DFT results

[HSE06@PBE] AuAsF4 in Cmmm, lattice parameters set to AuSbF4 values: theoretical energy band gap = 1.87 eV